Computed values

Formula	Symmetry	Case	Theory	Remark	Highest Γ-point phonon frequency [cm^-1]
Al4P3As	Pmm2	-	GFN1-xTB (tight binding)	without LO-TO splitting	397
TeSe	P3_221	-	DFT (LDA)	without LO-TO splitting	184
hexagonal InGaO3	P6_3/mmc	-	DFT-PBEsol	without LO-TO splitting	653
NiCdTi2O6	R3	-	CHGNet 0.3.0 (machine-learned potential)	without LO-TO splitting	615
TiTaRu2	P4/mmm	-1% [001] uniaxial strain	PET-OMat-S (machine-learned potential)	without LO-TO splitting	273
MgCd2SeTe2	P3m1	-2.4% [1-100] uniaxial strain	DFT-PBEsol	without LO-TO splitting	248
L12 TiPt3	Pm-3m	-1.2% (001) biaxial strain	MACE-MPA-0 (machine-learned potential)	without LO-TO splitting	192
Bi2FeAlO6	P4/mmm	-	MACE-MPA-0 (machine-learned potential)	without LO-TO splitting	593